Calculated properties

Within r²SCAN+rVV10, monolayer CuYP2Se6 in the CuInP2S6 structure (uniform polarization reversal at fixed lattice) (remark: not checked against measurements) is found to have a ΔE_sw of 36.42 meV per 10-atom cell.
Within DFT-PBEsol, monolayer CuBiP2Se6 in the CuInP2S6 structure (uniform polarization reversal at fixed lattice) (remark: not checked against measurements) is found to have a ΔE_sw of 36.62 meV per 10-atom cell.
Within HSE06 on r²SCAN+rVV10 geometries, monolayer AgBiP2Se6 in the CuInP2S6 structure (uniform polarization reversal at fixed lattice) (remark: not checked against measurements; not at this method's own saddle) is found to have a ΔE_sw of 5.43 meV per 10-atom cell.